First-principles data

We ran ωB97M-V/SMD//B3LYP-D4 on the aqueous cleavage of the Si-C bond of SiF3-CH2NH2 (a cluster model of a low-k film, as made or after a plasma) by water (3 further explicit waters, in pure water, associative path) (remark: this method missed its lab check) and found that its electronic energy of the reactant complex relative to the separated reactants is -27.6 kJ/mol, its electronic energy of the first transition state relative to the separated reactants (Si-O forms and H transfer) is -17.8 kJ/mol, its electronic energy of the first intermediate relative to the separated reactants (adduct) is -118.8 kJ/mol, its electronic energy of the second transition state relative to the separated reactants (Si-O forms) is -87.5 kJ/mol, its electronic energy of the second intermediate relative to the separated reactants (adduct) is -92.9 kJ/mol and its electronic energy of the third transition state relative to the separated reactants (Si-C breaks and H transfer) is 21.9 kJ/mol.
When OH⁻ attack on a Si(OSiH3)(OH)2-OSiH3 cluster representing SiO2 with Si–O bond rupture in aqueous medium (no extra explicit H2O, [etchant] = 1 M, associative mechanism) is calculated with ωB97M-V/SMD//B3LYP-D4 (remark: this method missed its lab check; with so few waters the separated reactants lie too high, so the etchant seems too reactive), the electronic energy of the reactant complex relative to the separated reactants is -95.8 kJ/mol, the electronic energy of the first transition state relative to the separated reactants (Si-O forms and H transfer) is -44.6 kJ/mol, the electronic energy of the intermediate relative to the separated reactants (adduct) is -105.4 kJ/mol, the electronic energy of the second transition state relative to the separated reactants (Si-O breaks) is -70.7 kJ/mol and the electronic energy of the product complex relative to the separated reactants is -88.7 kJ/mol.
We ran ωB97M-V/SMD//B3LYP-D4 on the nucleophilic cleavage by F⁻ of the Si–N bond in the Si(NH2)2(OH)-NHSiH3 cluster model of Si3N4 in aqueous media (with 4 extra explicit water molecules and 1 M etchant, via an associative route) (remark: this method missed its lab check) and found that its electronic energy of the reactant complex relative to the separated reactants is -53.5 kJ/mol, its electronic energy of the first transition state relative to the separated reactants (Si-F forms) is -23.1 kJ/mol, its electronic energy of the first intermediate relative to the separated reactants (adduct) is -53.3 kJ/mol, its electronic energy of the second transition state relative to the separated reactants (H transfer) is -3.9 kJ/mol, its electronic energy of the second intermediate relative to the separated reactants (adduct) is -15.1 kJ/mol and its electronic energy of the third transition state relative to the separated reactants (Si-N breaks and H transfer) is -12.2 kJ/mol.
We ran ωB97M-V/SMD//B3LYP-D4 on aqueous acid attack by H3O⁺ on cluster-modeled SiO2 (Si(OSiH3)F2-OSiH3) with hydrolytic Si-O bond rupture (with 4 extra explicit water molecules and 1 M etchant, via an associative route) (remark: this method missed its lab check; probably too high, as the hydronium must stay beside the bond) and found that its electronic energy of the reactant complex relative to the separated reactants is -31.8 kJ/mol, its electronic energy of the first transition state relative to the separated reactants (Si-O forms) is -9.3 kJ/mol, its electronic energy of the first intermediate relative to the separated reactants (adduct) is -25.2 kJ/mol, its electronic energy of the second transition state relative to the separated reactants (2 H transfers) is 8.3 kJ/mol, its electronic energy of the second intermediate relative to the separated reactants (adduct) is -14.5 kJ/mol and its electronic energy of the third transition state relative to the separated reactants (Si-O breaks) is -4.1 kJ/mol.
We ran ωB97M-V/SMD//B3LYP-D4 on the cleavage of the Sn–O bond in the tin-oxo resist model cluster Sn(CH3)(OH)2-OSn(OH)2CH3 by aqueous HCl (reactants plus 3 explicit H2O, preformed etchant complex conc. 1 M, incoming group attaches to the metal first) (remark: this method missed its lab check; includes the metal's uptake of water; the metal may hold too few waters; forms with a further bridge, which can be much lower, were left out) and found that its electronic energy of the reactant complex relative to the separated reactants is -111.9 kJ/mol and its electronic energy of the first transition state relative to the separated reactants (Sn-Cl forms) is -106.0 kJ/mol.
We ran ωB97M-V/SMD//B3LYP-D4 on water-induced Ge–Si bond scission in aqueous GeH2(SiH3)-SiH3 (a molecular model of SiGe) (6 additional explicit water molecules, pure water, direct pathway without an adduct) (remark: this method missed its lab check) and found that its electronic energy of the reactant complex relative to the separated reactants is -24.0 kJ/mol, its electronic energy of the intermediate relative to the separated reactants (with the bond broken and a new group on the center) is 137.2 kJ/mol, its electronic energy of the second transition state relative to the separated reactants (2 H transfers) is 144.9 kJ/mol and its electronic energy of the product complex relative to the separated reactants is -10.6 kJ/mol.
When the aqueous oxidation of the Ge-Ge bond of Ge(OGeH3)3-GeH3 (a cluster model of germanium under its native oxide) by HO2⁻ (with 3 extra water molecules treated explicitly, 1 mol L⁻¹ etchant, oxidation via a multistep mechanism) is calculated with ωB97M-V/SMD//B3LYP-D4 (remark: this method missed its lab check), the electronic energy of the reactant complex relative to the separated reactants is -44.0 kJ/mol, the electronic energy of the first transition state relative to the separated reactants (Ge-O forms) is -41.8 kJ/mol, the electronic energy of the intermediate relative to the separated reactants (adduct) is -68.9 kJ/mol and the electronic energy of the product complex relative to the separated reactants is -428.2 kJ/mol.
When wet cleavage of the Si-O bond of Si(CF3)(OH)2-OSiH3 by water, no added acid or base (cluster model of a low-k film or silane monolayer) (model with 3 extra explicit waters, reacting associatively in pure water) is calculated with ωB97M-V/SMD//B3LYP-D4 (remark: this method missed its lab check), the electronic energy of the reactant complex relative to the separated reactants is -46.2 kJ/mol, the electronic energy of the first transition state relative to the separated reactants (Si-O forms) is -36.1 kJ/mol, the electronic energy of the first intermediate relative to the separated reactants (adduct) is -42.8 kJ/mol, the electronic energy of the second transition state relative to the separated reactants (H transfer) is -23.6 kJ/mol, the electronic energy of the second intermediate relative to the separated reactants (adduct) is -23.9 kJ/mol and the electronic energy of the third transition state relative to the separated reactants (H transfer) is -18.3 kJ/mol.
When aqueous-phase oxidation by peroxyacetic acid of the Si-Si bond in silicon modeled as a Si(OH)3-Si(SiH3)3 cluster (with 3 extra water molecules treated explicitly, 1 mol L⁻¹ etchant, oxidation via a multistep mechanism) is calculated with ωB97M-V/SMD//B3LYP-D4 (remark: this method missed its lab check), the electronic energy of the reactant complex relative to the separated reactants is -55.7 kJ/mol, the electronic energy of the first transition state relative to the separated reactants (Si-O forms and H transfer) is 3.9 kJ/mol, the electronic energy of the first intermediate relative to the separated reactants (adduct) is -13.4 kJ/mol, the electronic energy of the second transition state relative to the separated reactants (H transfer) is -11.8 kJ/mol, the electronic energy of the second intermediate relative to the separated reactants (adduct) is -26.1 kJ/mol and the electronic energy of the third transition state relative to the separated reactants (Si-O forms, Si-Si breaks, O-O breaks and H transfer) is 2.5 kJ/mol.
When the aqueous cleavage of the Si-C bond of SiF3-CH2SiH3 (a cluster model of SiC or SiCO) by OH⁻ with N(CH3)4⁺ (3 extra explicit H2O, [preassociated etchant] = 1 M, associative mechanism) is calculated with ωB97M-V/SMD//B3LYP-D4 (remark: this method missed its lab check), the electronic energy of the reactant complex relative to the separated reactants is -27.5 kJ/mol, the electronic energy of the intermediate relative to the separated reactants (adduct) is -135.3 kJ/mol, the electronic energy of the second transition state relative to the separated reactants (Si-O forms, Si-C breaks and H transfer) is 8.4 kJ/mol and the electronic energy of the product complex relative to the separated reactants is -219.9 kJ/mol.
We ran ωB97M-V/SMD//B3LYP-D4 on SiO2 cluster model, Si4O6 cage with H at the other corners: Si-O cleavage at the Si(OH)-O corner by aqueous H3PO4 (with 3 extra explicit water molecules and 1 M etchant, via an associative route) (remark: this method missed its lab check) and found that its electronic energy of the reactant complex relative to the separated reactants is -46.7 kJ/mol, its electronic energy of the first transition state relative to the separated reactants (Si-O forms) is -32.1 kJ/mol, its electronic energy of the intermediate relative to the separated reactants (adduct) is -37.5 kJ/mol, its electronic energy of the second transition state relative to the separated reactants (Si-O breaks and H transfer) is -8.1 kJ/mol and its electronic energy of the product complex relative to the separated reactants is -110.0 kJ/mol.
We ran ωB97M-V/SMD//B3LYP-D4 on the aqueous oxidation of the Si-H bond of Si-H at a corner of a ten-atom cage cut from silicon and capped with H, as on a (111) face (a cluster model of silicon) by H2O2 with F⁻ (nonconcerted oxidation, 3 additional explicit H₂O, 1 M preformed etchant complex) (remark: this method missed its lab check) and found that its electronic energy of the reactant complex relative to the separated reactants is -24.6 kJ/mol, its electronic energy of the first transition state relative to the separated reactants (Si-O forms and 2 H transfers) is 37.8 kJ/mol, its electronic energy of the intermediate relative to the separated reactants (adduct) is 25.1 kJ/mol, its electronic energy of the second transition state relative to the separated reactants (H-O forms, Si-H breaks, O-O breaks and H transfer) is 91.0 kJ/mol and its electronic energy of the product complex relative to the separated reactants is -442.6 kJ/mol.
When the H2PO4⁻ etching step on Si(OH)2-O in the Si(OH)2O(SiH2O)3 ring model of SiO2, cleaving its Si-O bond in water (with 3 extra explicit water molecules and 1 M etchant, via an associative route) is calculated with ωB97M-V/SMD//B3LYP-D4 (remark: this method missed its lab check), the electronic energy of the reactant complex relative to the separated reactants is -56.3 kJ/mol, the electronic energy of the first transition state relative to the separated reactants (Si-O forms) is -33.4 kJ/mol, the electronic energy of the first intermediate relative to the separated reactants (adduct) is -37.8 kJ/mol, the electronic energy of the second transition state relative to the separated reactants (H transfer) is 2.2 kJ/mol, the electronic energy of the second intermediate relative to the separated reactants (adduct) is -7.4 kJ/mol and the electronic energy of the third transition state relative to the separated reactants (Si-O breaks) is -2.7 kJ/mol.
We ran ωB97M-V/SMD//B3LYP-D4 on HF2⁻ attack, with NH4⁺, on the Si-Si bond of SiH(OH)-Si in water, at an edge site of a ten-atom Si cluster capped with H that models a Si(100) surface (3 extra explicit H2O, [preassociated etchant] = 1 M, associative mechanism) (remark: this method missed its lab check) and found that its electronic energy of the reactant complex relative to the separated reactants is -40.0 kJ/mol, its electronic energy of the first transition state relative to the separated reactants (Si-F forms and 2 H transfers) is -9.8 kJ/mol, its electronic energy of the first intermediate relative to the separated reactants (adduct) is -25.5 kJ/mol, its electronic energy of the second transition state relative to the separated reactants (Si-Si breaks) is 1.1 kJ/mol, its electronic energy of the second intermediate relative to the separated reactants (with the bond broken and a new group on the center) is -9.8 kJ/mol and its electronic energy of the third transition state relative to the separated reactants (2 H transfers) is 5.6 kJ/mol.
We ran ωB97M-V/SMD//B3LYP-D4 on the aqueous cleavage of the Si-H bond of SiH2(NH2)-H (a cluster model of hydrogen-rich nitride or polysilazane) by HF (3 further explicit waters, etchant at 1 mol/L, associative path) (remark: this method missed its lab check) and found that its electronic energy of the reactant complex relative to the separated reactants is -35.6 kJ/mol, its electronic energy of the first transition state relative to the separated reactants (Si-F forms) is -31.0 kJ/mol, its electronic energy of the first intermediate relative to the separated reactants (adduct) is -103.2 kJ/mol, its electronic energy of the second transition state relative to the separated reactants (Si-O forms) is -53.6 kJ/mol, its electronic energy of the second intermediate relative to the separated reactants (adduct) is -64.7 kJ/mol and its electronic energy of the third transition state relative to the separated reactants (Si-H breaks and 3 H transfers) is -4.3 kJ/mol.
We ran ωB97M-V/SMD//B3LYP-D4 on the aqueous cleavage of the Si-O bond of Si(OSiH3)(OH)F-OSiH3 (a cluster model of SiO2) by H2PO4⁻ (3 further explicit waters, etchant at 1 mol/L, associative path) (remark: this method missed its lab check) and found that its electronic energy of the reactant complex relative to the separated reactants is -65.9 kJ/mol, its electronic energy of the first transition state relative to the separated reactants (Si-O forms) is -51.1 kJ/mol, its electronic energy of the intermediate relative to the separated reactants (adduct) is -56.3 kJ/mol, its electronic energy of the second transition state relative to the separated reactants (Si-O breaks and H transfer) is -23.8 kJ/mol and its electronic energy of the product complex relative to the separated reactants is -43.4 kJ/mol.
When the aqueous cleavage of the Al-O bond of Al(OH)2(H2O)-OSi(OH)3 (a cluster model of a silicate of Al) by HF (3 further explicit waters, etchant at 1 mol/L, a path on which the metal first binds the new group) is calculated with ωB97M-V/SMD//B3LYP-D4 (remark: this method missed its lab check; includes the metal's uptake of water; the metal may hold too few waters; forms with a further bridge, which can be much lower, were left out), the electronic energy of the reactant complex relative to the separated reactants is -95.1 kJ/mol.
We ran ωB97M-V/SMD//B3LYP-D4 on the edge-site SiH(OH)-Si bond of a Si10 cluster model of H-terminated Si(100), oxidized in water by a H2O2 + NH3 mixture (nonconcerted oxidation, 3 additional explicit H₂O, 1 M preformed etchant complex) (remark: this method missed its lab check) and found that its electronic energy of the reactant complex relative to the separated reactants is -54.4 kJ/mol, its electronic energy of the first transition state relative to the separated reactants (Si-O forms) is -26.5 kJ/mol, its electronic energy of the intermediate relative to the separated reactants (adduct) is -46.0 kJ/mol, its electronic energy of the second transition state relative to the separated reactants (Si-O forms, Si-Si breaks, O-O breaks and H transfer) is -28.1 kJ/mol and its electronic energy of the product complex relative to the separated reactants is -554.1 kJ/mol.
When the aqueous cleavage of the Si-O bond of Si-OH at a corner of the cage Si4O6, whose other corners bear H (a cluster model of SiO2) by acid hydrolysis with H3O⁺ (with 3 extra explicit water molecules and 1 M etchant, via an associative route) is calculated with ωB97M-V/SMD//B3LYP-D4 (remark: this method missed its lab check; probably too high, as the hydronium must stay beside the bond), the electronic energy of the reactant complex relative to the separated reactants is -33.6 kJ/mol, the electronic energy of the first transition state relative to the separated reactants (Si-O forms) is -2.4 kJ/mol, the electronic energy of the first intermediate relative to the separated reactants (adduct) is -9.0 kJ/mol, the electronic energy of the second transition state relative to the separated reactants (H transfer) is 7.9 kJ/mol, the electronic energy of the second intermediate relative to the separated reactants (adduct) is 5.1 kJ/mol and the electronic energy of the third transition state relative to the separated reactants (H transfer) is 12.0 kJ/mol.
When the SiH-Si bond at a vertex of a ten-atom silicon cage with H caps, as on Si(111), under aqueous H2O2/HCl oxidation (extra explicit H2O: 3, etchant: 1 M and preassociated, oxidation: single-step) is calculated with ωB97M-V/SMD//B3LYP-D4 (remark: this method missed its lab check), the electronic energy of the reactant complex relative to the separated reactants is -21.0 kJ/mol, the electronic energy of the transition state relative to the separated reactants (2 Si-O bonds form, Si-Si breaks, O-O breaks and 2 H transfers) is 76.2 kJ/mol and the electronic energy of the product complex relative to the separated reactants is -495.2 kJ/mol.
When germanium–germanium bond cleavage of Ge(OH)3–GeH3 by HF with H3O⁺ in water, modelling germanium (3 extra explicit H2O, [preassociated etchant] = 1 M, associative mechanism) is calculated with ωB97M-V/SMD//B3LYP-D4 (remark: this method missed its lab check), the electronic energy of the reactant complex relative to the separated reactants is -55.9 kJ/mol, the electronic energy of the first transition state relative to the separated reactants (Ge-F forms and 2 H transfers) is -28.7 kJ/mol, the electronic energy of the first intermediate relative to the separated reactants (adduct) is -68.0 kJ/mol, the electronic energy of the second transition state relative to the separated reactants (Ge-Ge breaks and 2 H transfers) is 99.1 kJ/mol, the electronic energy of the second intermediate relative to the separated reactants (with the bond broken and a new group on the center) is 93.5 kJ/mol and the electronic energy of the third transition state relative to the separated reactants (H transfer) is 102.3 kJ/mol.
When the aqueous cleavage of the Si-Cl bond of Si(SiH3)3-Cl (a cluster model of silicon after a halogen's etch) by HF2⁻ (4 further explicit waters, etchant at 1 mol/L, associative path) is calculated with ωB97M-V/SMD//B3LYP-D4 (remark: this method missed its lab check), the electronic energy of the reactant complex relative to the separated reactants is -39.9 kJ/mol, the electronic energy of the intermediate relative to the separated reactants (adduct) is -73.7 kJ/mol and the electronic energy of the product complex relative to the separated reactants is -84.4 kJ/mol.
When the wet-etch step in which HF in water breaks the Si-Ge bond of the SiGe cluster model Si(GeH3)(OH)2-GeH3 (with 6 extra explicit water molecules and 1 M etchant, via an associative route) is calculated with ωB97M-V/SMD//B3LYP-D4 (remark: this method missed its lab check), the electronic energy of the reactant complex relative to the separated reactants is -54.1 kJ/mol, the electronic energy of the first transition state relative to the separated reactants (Si-F forms) is -19.9 kJ/mol, the electronic energy of the first intermediate relative to the separated reactants (adduct) is -40.5 kJ/mol, the electronic energy of the second transition state relative to the separated reactants (Si-Ge breaks) is -26.2 kJ/mol, the electronic energy of the second intermediate relative to the separated reactants (with the bond broken and a new group on the center) is -36.0 kJ/mol and the electronic energy of the third transition state relative to the separated reactants (H transfer) is -17.8 kJ/mol.
When Ge–N bond breaking by OH⁻(aq) in the GeF3-NHGe(OH)3 cluster model of an oxidized Ge nitride surface (with 3 extra explicit water molecules and 1 M etchant, via an associative route) is calculated with ωB97M-V/SMD//B3LYP-D4 (remark: this method missed its lab check), the electronic energy of the reactant complex relative to the separated reactants is -90.1 kJ/mol, the electronic energy of the first intermediate relative to the separated reactants (adduct) is -131.7 kJ/mol, the electronic energy of the second transition state relative to the separated reactants (2 H transfers) is -121.4 kJ/mol, the electronic energy of the second intermediate relative to the separated reactants (adduct) is -202.7 kJ/mol, the electronic energy of the third transition state relative to the separated reactants (Ge-O forms) is -174.0 kJ/mol and the electronic energy of the third intermediate relative to the separated reactants (adduct) is -183.4 kJ/mol.
We ran ωB97M-V/SMD//B3LYP-D4 on Si(CH2CH2CF3)(CH3)2-OSiH3 (cluster model of a silylated oxide or low-k film) undergoing Si-O bond cleavage by F⁻ in water (with 3 extra explicit water molecules and 1 M etchant, via an associative route) (remark: this method missed its lab check) and found that its electronic energy of the reactant complex relative to the separated reactants is -31.7 kJ/mol, its electronic energy of the first transition state relative to the separated reactants (Si-F forms) is 11.2 kJ/mol, its electronic energy of the intermediate relative to the separated reactants (adduct) is -0.2 kJ/mol, its electronic energy of the second transition state relative to the separated reactants (Si-O breaks) is 2.0 kJ/mol and its electronic energy of the product complex relative to the separated reactants is -5.7 kJ/mol.
When HF2⁻ attack on a Ti(OH)3-OTi(OH)3 cluster representing TiO2 with Ti–O bond rupture in aqueous medium (2 extra explicit H2O, [etchant] = 1 M, incoming ligand coordinates to the metal first) is calculated with ωB97M-V/SMD//B3LYP-D4 (remark: this method missed its lab check; includes the metal's uptake of water; the metal may hold too few waters; forms with a further bridge, which can be much lower, were left out), the electronic energy of the reactant complex relative to the separated reactants is -86.6 kJ/mol, the electronic energy of the first transition state relative to the separated reactants (Ti-F forms and H transfer) is -65.6 kJ/mol, the electronic energy of the first intermediate relative to the separated reactants (with the bond whole and a new group other than water on the metal) is -105.7 kJ/mol, the electronic energy of the second transition state relative to the separated reactants (Ti-F forms) is -98.6 kJ/mol, the electronic energy of the second intermediate relative to the separated reactants (with the bond whole and a new group other than water on the metal) is -140.5 kJ/mol and the electronic energy of the third transition state relative to the separated reactants (Ti-O breaks) is -94.1 kJ/mol.
We ran ωB97M-V/SMD//B3LYP-D4 on the aqueous oxidation of the Si-Si bond of SiH(OSiH3)2-SiH3 (a cluster model of silicon's native oxide) by H2O2 with F⁻ (3 further explicit waters, etchant at 1 mol/L, its parts already together, multistep oxidation) (remark: this method missed its lab check) and found that its electronic energy of the reactant complex relative to the separated reactants is -26.2 kJ/mol, its electronic energy of the first transition state relative to the separated reactants (Si-O forms and H transfer) is -12.8 kJ/mol, its electronic energy of the intermediate relative to the separated reactants (adduct) is -17.9 kJ/mol, its electronic energy of the second transition state relative to the separated reactants (Si-O forms, Si-Si breaks and O-O breaks) is 19.5 kJ/mol and its electronic energy of the product complex relative to the separated reactants is -578.0 kJ/mol.
We ran ωB97M-V/SMD//B3LYP-D4 on Si-O bond breaking by H3PO4 in the water-solvated Si(CH3)(OH)2-OSiH3 cluster model of a low-permittivity organosilicate (1 extra explicit H2O, 1 M etchant, associative mechanism) (remark: this method missed its lab check) and found that its electronic energy of the reactant complex relative to the separated reactants is -50.3 kJ/mol, its electronic energy of the first transition state relative to the separated reactants (Si-O forms and H transfer) is 33.4 kJ/mol, its electronic energy of the intermediate relative to the separated reactants (adduct) is -0.3 kJ/mol, its electronic energy of the second transition state relative to the separated reactants (Si-O breaks) is 1.7 kJ/mol and its electronic energy of the product complex relative to the separated reactants is -42.5 kJ/mol.
When the aqueous-phase reaction AlF2(H2O)-NHAl(OH)2(H2O) + H2O2 breaking the Al-N bond but not the O-O bond of H2O2 (cluster model of AlN) (3 extra explicit H2O, [etchant] = 1 M, incoming ligand coordinates to the metal first) is calculated with ωB97M-V/SMD//B3LYP-D4 (remark: this method missed its lab check; includes the metal's uptake of water; the metal may hold too few waters; forms with a further bridge, which can be much lower, were left out), the electronic energy of the reactant complex relative to the separated reactants is -103.9 kJ/mol, the electronic energy of the first transition state relative to the separated reactants (Al-O forms) is -66.8 kJ/mol, the electronic energy of the intermediate relative to the separated reactants (with the bond whole and a new group other than water on the metal) is -87.5 kJ/mol, the electronic energy of the second transition state relative to the separated reactants (Al-N breaks and H transfer) is -20.0 kJ/mol and the electronic energy of the product complex relative to the separated reactants is -126.4 kJ/mol.
We ran ωB97M-V/SMD//B3LYP-D4 on the oxidation of the Ge-Ge bond in the GeH(GeH3)2-GeH3 cluster (a model for germanium) by H2O2 in the presence of F⁻ in aqueous medium (extra explicit H2O: 3, etchant: 1 M and preassociated, oxidation: single-step) (remark: this method missed its lab check) and found that its electronic energy of the reactant complex relative to the separated reactants is -28.8 kJ/mol, its electronic energy of the transition state relative to the separated reactants (2 Ge-O bonds form, Ge-Ge breaks, O-O breaks and H transfer) is 113.7 kJ/mol and its electronic energy of the product complex relative to the separated reactants is -370.8 kJ/mol.
When the Si–N bond-breaking reaction of Si(NHSiH3)(OH)2-NHSiH3 (a cluster representing silicon nitride) with HF and H3PO4 in water (3 extra explicit H2O, [preassociated etchant] = 1 M, associative mechanism) is calculated with ωB97M-V/SMD//B3LYP-D4 (remark: this method missed its lab check), the electronic energy of the reactant complex relative to the separated reactants is -57.3 kJ/mol, the electronic energy of the first transition state relative to the separated reactants (Si-F forms and H transfer) is -36.4 kJ/mol, the electronic energy of the intermediate relative to the separated reactants (adduct) is -90.2 kJ/mol, the electronic energy of the second transition state relative to the separated reactants (Si-N breaks) is -65.8 kJ/mol and the electronic energy of the product complex relative to the separated reactants is -124.9 kJ/mol.
When the aqueous oxidation of the Si-H bond of SiH-H on an edge of a ten-atom cage cut from silicon and capped with H, as on a (100) face (a cluster model of silicon) by H2O2 with F⁻ (nonconcerted oxidation, 3 additional explicit H₂O, 1 M preformed etchant complex) is calculated with ωB97M-V/SMD//B3LYP-D4 (remark: this method missed its lab check), the electronic energy of the reactant complex relative to the separated reactants is -23.8 kJ/mol, the electronic energy of the first transition state relative to the separated reactants (Si-O forms and 2 H transfers) is 36.5 kJ/mol, the electronic energy of the intermediate relative to the separated reactants (adduct) is 20.3 kJ/mol, the electronic energy of the second transition state relative to the separated reactants (H-O forms, Si-H breaks, O-O breaks and H transfer) is 82.9 kJ/mol and the electronic energy of the product complex relative to the separated reactants is -455.3 kJ/mol.